Simulation summary

| formula | case | functional | remark | log10 of the reaction rate per free site in s⁻¹ from the gas at 1 Torr and 300 °C | log10 of the reaction rate per free site in s⁻¹ from the gas at 1 Torr and 400 °C | common logarithm of the rate constant in s⁻¹ for the adsorbed reactant to cross the barrier at 100 °C | common logarithm of the rate constant in s⁻¹ for the adsorbed reactant to cross the barrier at 200 °C | common logarithm of the rate constant in s⁻¹ for the adsorbed reactant to cross the barrier at 300 °C | common logarithm of the rate constant in s⁻¹ for the adsorbed reactant to cross the barrier at 400 °C |
|---|---|---|---|---|---|---|---|---|---|
| hydroxylated (101) surface of α-cristobalite SiO2, 4.9 OH nm⁻², all single silanols | reaction O-AlMeCl* + NH3 → O-AlCl(NH2)* + CH4 (co-reactant's ligand exchange; following O-H* + AlMe2Cl → O-AlMeCl* + CH4; the grafted Al is bonded to one O and one OH of the surface), periodic surface cell, 1.63 nm² | transition-state theory on RPBE//r²SCAN+rVV10 | r2SCAN+rVV10 missed its lab check on barriers | -2.0 | -1.5 | -5.5 | -1.9 | 0.5 | 2.1 |